formula	symmetry	functional	bulk elastic modulus [GPa]
rhombohedral KMg₄As₃	R3̄m	PBEsol	37
tetragonal ZrAu₂Zn	P4/mmm	PBEsol	144
CoRh3Fe2Ga2	Fmmm	MACE-MPA-0 (machine-learned potential)	212
rhombohedral CsZn₂BO₃Cl₂	R32	PBEsol	35
tetragonal AlZr₂Ti	P4/mmm	EAM (force field)	87
rhombohedral V₂PdN	R3̄m	PBEsol	236
tetragonal ZrTi₂CuCd₂	I4/mmm	PBEsol	110
tetragonal Cs₂TlCl₅	I4mm	PBEsol	10